Computed values

formula & symmetry & case & functional & nearest-neighbour distance dNN of B (neighbour: P), charge 0 [Å] & Δr(B) from the lattice site, q = 0 [Å] \\
\hline
ordered In0.25Al0.75P & P-43m & B(Al), ordered phase of the alloy & DD-RSH-CAM & 2.07 & 0.01 \\